First-principles data

Task: estimate the HSE06 result for Sb incorporated on the In sublattice in CsCl-type InPd (1/16 substitution) (remark: doubtful).
Answer: substitution energy 0.81 eV

Q: What does r2SCAN+SOC give for C incorporated on the N sublattice (site 6 of 6) in TiZr₄HfN₆ [P4mm] (1/24 substitution) (remark: doubtful: it includes the strain energy of another functional's geometry)?
A: The substitution energy is 1.45 eV.

Task: estimate the r2SCAN result for Nb incorporated on the Sc sublattice (8-fold site) in InZn₂Sc₃ [P4/mmm] (1/12 substitution).
Answer: substitution energy 1.06 eV

Q: What does r2SCAN+D3(BJ)+SOC give for S incorporated on the As sublattice (site 5 of 6) in In₇As₆Sb [P1] (1/12 substitution) (remark: doubtful: it includes the strain energy of another functional's geometry)?
A: The substitution energy is -0.06 eV.

Q: What does r2SCAN+D3(BJ) give for Sb incorporated on the S sublattice (site 4 of 7) in W₃NbS₇Se [Cm] (1/14 substitution)?
A: The substitution energy is 2.73 eV.

Q: What does r2SCAN give for Pb incorporated on the Mg sublattice in Mg₂BaGe₂ [I4/mmm] (1/10 substitution)?
A: The substitution energy is 1.08 eV.

Q: What does MACE-MPA-0 (machine-learned potential) give for Ge incorporated on the Al sublattice in langasite-type Ca₃Al₃Si₂TaO₁₄ (1/9 substitution)?
A: The substitution energy is 3.75 eV.

Q: What does r2SCAN+rVV10 give for vanadium incorporated on the Al sublattice (site 1 of 3) in h-Al₂Ti (1/24 substitution)?
A: The substitution energy is 0.64 eV.

Q: What does PBEsol give for Zr substituting for Mo in MoAl5 [R-3c] (1 in 8)?
A: The substitution energy is -0.03 eV.

Task: estimate the r2SCAN result for V substituting for Ti in ScHf2Zr4Ti [P4/mmm] (1 in 4) (remark: doubtful: the cells may be in different spin or electronic states, so their differences needn't come from the stated change).
Answer: substitution energy 0.35 eV

Task: estimate the TPSS result for In substituting for W in TaWS2Se2 [P3m1] (1 in 4) (remark: doubtful: it includes the strain energy of another functional's geometry).
Answer: substitution energy 3.90 eV

Task: estimate the LAK result for Ga incorporated on the W sublattice in WO₃ (tungsten(VI) oxide) [P4/nmm] (1/8 substitution) (remark: doubtful: it includes the strain energy of another functional's geometry).
Answer: substitution energy 8.23 eV

Task: estimate the PET-MAD-S 1.6 (machine-learned potential) result for Ga incorporated on the Al sublattice in C15 lanthanum dialuminide (1/16 substitution).
Answer: substitution energy -0.18 eV

Task: estimate the AM05 result for Bi substituting for Hg (site 1 of 2) in Cd3Hg2Zn2S7 [Cm] (1 in 6) (remark: doubtful: it includes the strain energy of another functional's geometry).
Answer: substitution energy 1.04 eV

Task: estimate the r2SCAN+SOC result for Sn incorporated on the Zn sublattice in Zn₂Ag₅Mg₅ [C2/m] (1/6 substitution) (remark: doubtful: it includes the strain energy of another functional's geometry).
Answer: substitution energy -0.11 eV

Q: What does HSE06 give for Hf incorporated on the Zr sublattice in Ta₂ZrSiC₄ [P3m1] (1/4 substitution)?
A: The substitution energy is -0.08 eV.